DFT results

Ta12Sn3Au in Fm-3, #202 by HSE06 -> theoretical band-gap energy 0.00 eV